amorphous InGaZnO4 (cooled at 270 K/ps), O atom (bonded to 1 In and 2 Ga; 2.45 Å from the defect) at interstitial H (charge -1; as H on metal; nearest metals Ga at 1.7 Å, In at 2.0 Å, In at 2.7 Å, Ga at 3.1 Å and Ga at 3.1 Å) | LAK on r²SCAN geometries (remark: such values missed their lab check; a learned potential made the glass; usually not the lowest form at this charge) | ¹⁷O C_Q 4.00 MHz
CHNH₂* decomposition to CNH₂* + H* on the Si termination of C49-TiSi₂(021) in the a < c < b cell setting | harmonic transition-state theory on rev-vdW-DF2 (remark: this method missed its lab check on barriers) | log10 kf(200 °C) in s⁻¹ 5.6 | log10 kf(300 °C) in s⁻¹ 6.9 | log10 kf(400 °C) in s⁻¹ 7.8 | log10(k_rev/s⁻¹) at 300 °C, per site at unit coverages 7.1
CaAuSn (Imm2), r2SCAN structure, axes a < b < c | HSE | G/A (ballistic) across (111) 0.266 ×10¹⁵ S/m²
wurtzite ZnO (P63mc), N on O's site next to S on O's site, charge -1, atom: S with 4 Zn at 2.22 to 2.27 Å, part of the defect | r²SCAN | ground-state q_Bader(S) -0.99 e
gas-phase reaction Se(tBu)2 → Se(tBu) + tBu | PBE0-D3(BJ) | initial-state Se-C bond length for the ligand that is lost 1.990 angstrom | total WMBO to the leaving ligand 0.92 | relaxed bond stiffness (inverse compliance) of the bond being cleaved 206 N/m | net charge on the dissociating ligand in the undissociated reactant from Bader analysis -0.03 e | De to unrelaxed fragments 279 kJ/mol
CH3CH2CH3 adsorbed on Al/Rh-terminated RhAl(110) | detailed balance with unit sticking on rev-vdW-DF2 (remark: this method missed its lab check on binding energies) | log10 k_des(200 °C) in s⁻¹ 11.5 | log10 k_des(300 °C) in s⁻¹ 12.1 | log10 k_des(400 °C) in s⁻¹ 12.5
pristine Cu(111), reaction Ta(NMe2)5 → Ta(NMe2)4* + NMe2* (Ta(NMe2)5 = pentakis(dimethylamido)tantalum) at a full inhibitor layer of acetic acid (bound by AcOH → C2H3O2* + ½ H2; 6.7 per nm²), 1.48 nm² cell | optB88-vdW//r²SCAN+rVV10 (remark: not checked against measurements; a surface atom is drawn up, over an unknown barrier; from a constrained structure, not a true saddle; the inhibitors move aside, over an unknown barrier) | energy of the transition state with respect to the separated reactants 1.28 eV | reaction barrier from the adsorbed state 2.06 eV | transition-state energy difference between the inhibited and uninhibited surfaces (inhibited − uninhibited, each at its best site) 1.21 eV
polar orthorhombic (Pca21) ZrO2 with Cr on 12.5% of the cation sites and compensating vacancies on 3.12% of the O sites, stress-free, one quasi-random Zr28Cr4O62 cell, single domain, axis 1 the long one and 3 along the polarization as counted from fluorite | HSE (remark: not checked against measurements) | second-order elastic constant C11 325 GPa | second-order elastic constant C22 371 GPa | second-order elastic constant C33 380 GPa | second-order elastic constant C23 131 GPa | second-order elastic constant C13 101 GPa | second-order elastic constant C12 131 GPa
amorphous SiO2 with 4.1 OH per nm², C atom (in C8H20HfO4; bonded to 3 H and C; C-C 1.51 Å) of reacted Hf(OEt)4 (split into C6H15HfO3 (on O) and C2H5O (on Si)), coverage 0.34 per nm² | r²SCAN ΔSCF on r²SCAN+rVV10 geometries (remark: not checked against measurements; one small patch, and a learned potential made the glass; the surface is metastable, as it has a lower form; other products may be lower) | core-level C 1s binding-energy shift (relative to C bonded to 3 H and C in gaseous Hf(OEt)4) 0.41 eV | initial-state part of the C 1s shift (relative to C bonded to 3 H and C in gaseous Hf(OEt)4) 1.05 eV | final-state (screening) part of the C 1s shift (relative to C bonded to 3 H and C in gaseous Hf(OEt)4) -0.64 eV
amorphous In-Ga-Zn oxide (In:Ga:Zn = 1:2:1), O atom (bonded to 2 In and 2 Ga; 2.61 Å from the defect) at an O vacancy holding one H (charge +1; as H on metal; the missing O was bonded to 3 In and 1 Ga; nearest metals In at 1.9 Å, In at 2.5 Å, In at 2.6 Å, Ga at 2.7 Å and Zn at 3.0 Å) | LAK on r²SCAN geometries (remark: such values missed their lab check; a learned potential made the glass; includes a lasting rearrangement of the glass) | ¹⁷O C_Q -1.02 MHz
bare TiN(100), reaction IiPr → C9H15N2* + H* (by C-H scission, with the H going to the surface's N; IiPr = 1,3-diisopropylimidazol-2-ylidene), 1.16 nm² cell | rev-vdW-DF2//r²SCAN+rVV10 (remark: not checked against measurements) | adsorbed-product state energy with respect to the isolated reactants -0.64 eV
clean Si(100)-p(2×2) surface with asymmetric dimers, Si atom (bonded to 3 H and N) of intact adsorbed SiH3(NMe2), coverage 0.85 per nm² | r²SCAN on r²SCAN+rVV10 geometries (remark: at best metastable, as a reacted form is lower) | ground-state partial charge on Si from Bader analysis 2.60 e | Bader charge of Si with the core hole (hole charge included) 1.77 e | increase in the adsorbate's Bader electron population with the core hole (an overestimate of the charge transfer) 0.44